Computed values

With CCSD(T)//ωB97X-D3(BJ), we obtain for the gas-phase dissociative electron attachment e⁻ + Hnacnac → CH3NHCCHC(CH3)NCH3 + CH3⁻ (parent molecule: N,N'-dimethyl-2,4-pentanediimine (enamine)) (remark: not checked against measurements) a 0 K thermochemical limit for the reaction of 4.22 eV.
With r²SCAN+rVV10//rev-vdW-DF2, we obtain for Hf(NH2)Br2 adsorbed on Hf/N-terminated HfN(100) (remark: the same calculation in rev-vdW-DF2 missed its lab check) a formation energy taking Hf(s), HBr(g), NH3(g) and H2(g) as the reference states of -6.68 eV.
Calculations on the gas-phase dissociative electron attachment e⁻ + Y(iPr)Cl2 → YCl2⁻ + iPr with PBE0-D3(BJ)//ωB97X-D3(BJ) (remark: not checked against measurements) yield a 0 K thermochemical limit for the reaction of 1.14 eV.
With DD-r²SCAN + one-dimensional multiphonon theory with HSE06 coupling, we obtain for a defect pair of magnesium on the silicon site and the hydrogen interstitial in beta-trisilicon tetranitride (total magnetic moment 1 μB for q = 0 and 0 μB for q = -1, metastable configuration at q = 0) (remark: from an extrapolated curve; near or past the s-wave limit, so it only shows fast capture; such values missed their lab check badly, and real capture can be far faster) a hole capture cross-section σp at 300 K via direct multiphonon emission, defect charge q = -1 before capture of 1.8e-12 cm².